Calculated properties

Compound, Symmetry, Case, measured, Functional, Remark, Result
IrMn8, I4/mmm, -, -, HSEsol, not the ground state; doubtful, calculated band gap Eg 0.0 eV
In4N2PSb, Cm, -, -, r2SCAN+rVV10, -, electronic DOS in a window of about ±0.2 eV centered on the Fermi energy 0.161 states/eV per atom
C7H10Se5, P1, -, -, r2SCAN+rVV10, doubtful, me* 3.82 m0
As1 Mg2 P3 Sn2, C2, -, -, SCAN0, -, mean atomic volume 25 Å^3/atom
N1 O5 V1, P4/nmm, -, -, TASK, -, median of the optical transition energies 6.322 eV
ZrPd5In, P4/mmm, -, -, r2SCAN meta-GGA, -, calculated band gap Eg 0.0 eV
MgHg2Te3, Cc, -, -, SevenNet-0 (machine-learned potential), without LO-TO splitting, ω_max(Γ) 236 1/cm
TaSn2SSe5, P3m1, -, -, DFT-LDA, -, electronic DOS in a window of about ±0.2 eV centered on the Fermi energy 0.281 states/eV per atom
N2 Sr1 Zr1, R-3m, -, -, RPA@r2SCAN, -, ΔEf -1.5 eV atom⁻¹
Cu2 Mn1 S4 Sn1, Fmm2, -, -, r2SCAN meta-GGA, -, B0 73 GPa
In1 P1 S1 Zn1, R3m, -, -, r2SCAN meta-GGA, -, calculated Eg (direct) 1.237 eV
Pb1 S2, P42/nmc, -, -, DFT-LDA, doubtful: it relaxed to a cell whose proportions differ from the given one's by over 8%, B0 43 GPa
LaNi2S4, I41/a, -, -, vdW-DF, -, maximum atom-resolved spin moment 0.319 μ_B
Si3GeSn2, P3m1, -2% biaxial strain in the (0001) plane, -, HSE06 hybrid DFT, -, electronic DOS in a window of about ±0.4 eV centered on the Fermi energy 0.120 states/eV per atom
K1 Na1 Rb4 Sb2, P-6m2, -, -, PET-OMAD-S (machine-learned potential), -, modulus of rigidity (Hill average) 6.90 GPa; Hill Young's modulus EH 17.46 GPa; elastic tensor component C11 23.49 GPa; elastic tensor component C12 9.86 GPa; elastic tensor component C13 5.60 GPa; elastic tensor component C33 22.75 GPa
C4 Hf1 Ta1 W2, C2/m, on the lattice of TiW2TaC4, -, r2SCAN meta-GGA, -, mean nearest-neighbour (NN) spacing 2.166 Å; average nearest-neighbor distance at the 6-coordinate Hf site 2.221 Å
Ca2 Co1 Ni3, C2/m, +2.4% uniaxial strain along [010], -, r2SCAN meta-GGA, -, magnetization M 0.0 Bohr magnetons per atom
Pd1 Pt3 Te8, R-3m, -, -, r2SCAN+D3(BJ), -, ΔEf -0.4 eV atom⁻¹
O2 S1 Se1 Te2, Pm, -2% biaxial strain in the (001) plane, -, r2SCAN+D3(BJ), -, mean atomic volume 19 Å^3/atom
triclinic CaGe2O5, -, "+3% biaxial strain in the (010) plane, other dimensions held", -, HSE06 hybrid DFT, -, calculated Eg (direct) 3.993 eV; strain energy 20.00 meV per atom; ⟨σ∥⟩ (tension positive) 9.262 GPa
L11 PtCu, -, -0.5% uniaxial strain along [11-20], -, MACE-MPA-0 (machine-learned potential), -, "strain energy 0.248 meV per atom; σ (uniaxial, tension positive) -1.152 GPa"
C15 ZrFe2, Fd-3m, -0.5% biaxial strain in the (001) plane, "unstrained ZrFe2 (MgCu2 type, Fd-3m): saturation moment per atom = 1.03 μB", DFT (PBEsol), -, magnetization M 1.0 Bohr magnetons per atom
A15 Cr3Ir, -, +3% biaxial strain in the (001) plane, -, AM05, -, electronic DOS in a window of about ±0.2 eV centered on the Fermi energy 1.533 states/eV per atom; strain energy 35.14 meV per atom; ⟨σ∥⟩ (tension positive) 14.60 GPa
Co1 Fe3 Hf4, Pmmm, -, -, PBEsol+DMFT, -, max. long-lived d moment (PM state) 0.431 μ_B; maximum short-time (τ = 0) d-shell moment 1.653 μ_B; quasiparticle mass enhancement 1.536
Ba4 Ni1 Pt1, C2/m, -, -, DFT (PBEsol), -, lowest optical phonon frequency at Γ (imaginary shown as negative) 38.32 1/cm
B4 Cr1 Ti3, R-3m, -, -, r2SCAN meta-GGA, -, ΔEf -0.3 eV atom⁻¹
Sc6RuTe2, P-62m, -, -, SCAN, -, electronic DOS in a window of about ±0.2 eV centered on the Fermi energy 0.959 states/eV per atom
Ga2 Te5, I4/m, +2.25% shear strain between [001] and [100], -, DFT (PBEsol), doubtful, me* 0.15 m0
Bi2 O1 Pb5 Se1, P4/mmm, -, -, r2SCAN meta-GGA, -, B0 50 GPa
TiSi3O8, P2/m, +1.5% biaxial strain in the (001) plane, -, DFT (PBEsol), -, orientationally averaged effective hole mass (harmonic average) 1.500 m0; strain energy 5.611 meV per atom; ⟨σ∥⟩ (tension positive) 7.144 GPa
Mn3 Si1, Pm-3n, -, Mn3 Si1 (Fm-3m): formation enthalpy = -137 kJ/mol (298 K), DFT (PBEsol), -, ΔEf -0.3 eV atom⁻¹
Ba1 Cr1 S2, P4/nmm, "+3% biaxial strain in the (001) plane, other dimensions held", -, HSE06 hybrid DFT, -, magnetization M 1.0 Bohr magnetons per atom